DFT results

Compound  Space group  Case  Functional  Result
ZrTi6N7  C2/m  -0.8% (001) biaxial strain  r²SCAN  longest distance from Ti to its first shell of neighbours 2.191 Å; strain normal to the (001) plane 0.516 %
HfNb2TiO8  Pm  uniaxially strained by +2.4% along [100]  r²SCAN  longest distance from Ti to its first shell of neighbours 2.042 Å; mean transverse strain -0.968 %
Sr2HfTiO6  Pmm2  +2.4% biaxial strain in the (001) plane  GGA-PBEsol  longest distance from Ti to its first shell of neighbours 2.152 Å; strain normal to the (001) plane -1.483 %
TiNiGe2  Pmn21  uniaxially strained by -0.75% along [100]  GGA-PBEsol  longest distance from Ti to its first shell of neighbours 2.650 Å; mean transverse strain 0.330 %
TiIrSi2  P21/m  uniaxially strained by +0.75% along [001]  GGA-PBEsol  longest distance from Ti to its first shell of neighbours 2.656 Å; mean transverse strain -0.255 %
TiSi2O6  C2  -2.4% biaxial strain in the (001) plane  GGA-PBEsol  longest distance from Ti to its first shell of neighbours 1.807 Å
Ti2W2Cu  Cm  uniaxially strained by +2% along [010]  GGA-PBEsol  longest distance from Ti to its first shell of neighbours 3.299 Å; mean transverse strain -0.846 %
WTiRu2O8  P2/m  uniaxially strained by +1.5% along [001]  r²SCAN  longest distance from Ti to its first shell of neighbours 2.002 Å; mean transverse strain -0.648 %
HfTiO4  C2  +1% biaxial strain in the (001) plane  GGA-PBEsol  longest distance from Ti to its first shell of neighbours 2.114 Å; strain normal to the (001) plane -1.212 %
TiMo  Cmmm  -  GGA-PBEsol  longest distance from Ti to its first shell of neighbours 3.139 Å
titania (TiO2)  Pnma  -  GGA-PBE  longest distance from Ti to its first shell of neighbours 1.993 Å
ordered Zr0.5Ti0.5Si2  F222  uniaxially strained by +2.4% along [100]  GGA-PBE  longest distance from Ti to its first shell of neighbours 3.304 Å; mean transverse strain -0.346 %
ZrTiPd2Si4  Pm  -2% (100) biaxial strain  r²SCAN  longest distance from Ti to its first shell of neighbours 2.686 Å; strain normal to the (100) plane 2.324 %
TiVO4  Pmn21  -  GGA-PBEsol  longest distance from Ti to its first shell of neighbours 2.033 Å
TiNbGe2  Cmmm  P = 7.5 GPa  r²SCAN  longest distance from Ti to its first shell of neighbours 2.560 Å; change in volume -4.829 %
WTiO4  Cmmm  uniaxially strained by -1% along [001]  GGA-PBEsol  longest distance from Ti to its first shell of neighbours 1.995 Å; mean transverse strain 0.310 %
TiTaC  Imma  +2.25% (001) biaxial strain  GGA-PBEsol  longest distance from Ti to its first shell of neighbours 2.142 Å; strain normal to the (001) plane -4.002 %
HfTi2NiSi4  Pm  -2% biaxial strain in the (010) plane  GGA-PBEsol  longest distance from Ti to its first shell of neighbours 2.957 Å; strain normal to the (010) plane 2.013 %
Ti5Nb  Pmm2  -  GGA-PBEsol  longest distance from Ti to its first shell of neighbours 3.016 Å
Ba2ZrTiO6  Amm2  uniaxially strained by -1% along [100]  GGA-PBE  longest distance from Ti to its first shell of neighbours 1.958 Å; mean transverse strain 0.339 %
TiZrTe4  P2/m  +1.2% uniaxial strain along [010]  rev-vdW-DF2  longest distance from Ti to its first shell of neighbours 2.805 Å; mean transverse strain -0.291 %
Ti3Co2NiSi3  Amm2  -3% uniaxial strain along [100]  GGA-PBEsol  longest distance from Ti to its first shell of neighbours 3.151 Å; mean transverse strain 1.140 %
HfTi3O8  P2/m  +2.4% biaxial strain in the (001) plane  GGA-PBE  longest distance from Ti to its first shell of neighbours 2.020 Å; strain normal to the (001) plane -2.823 %
C54 titanium disilicide  -  +2% (001) biaxial strain  DFT-LDA  longest distance from Ti to its first shell of neighbours 2.777 Å; strain normal to the (001) plane -0.630 %